| compound | symmetry | method | ratio of absorption cross-section to particle volume for a small sphere suspended in water at wavelengths of 400 to 700 nm [μm²/μm³] | ratio of absorption cross-section to particle volume for a small sphere suspended in water at wavelengths of 700 to 1350 nm [μm²/μm³] |
|---|---|---|---|---|
| Ca$_4$Ga$_3$Si | Pmm2, #25 | r²SCAN | 19 | 8.1 |
| Ru$_2$SnGe | P4/mmm, #123 | r²SCAN | 14 | 7.0 |
| Y$_4$ZnPSe$_2$ | P2/m, #10 | r²SCAN | 21 | 11 |
| RhIrCuGa | F-43m | r²SCAN | 17 | 6.7 |
| BaGa$_7$ | C2/m, #12 | r²SCAN | 9.3 | 2.6 |
| YSbS | P4/nmm | r²SCAN | 21 | 6.4 |
| VNiPt | Imm2, #44 | r²SCAN | 7.1 | 3.1 |
| Rb$_2$MgGaSb$_2$ | Ibam, #72 | r2SCAN+rVV10 | 13 | 1.9 |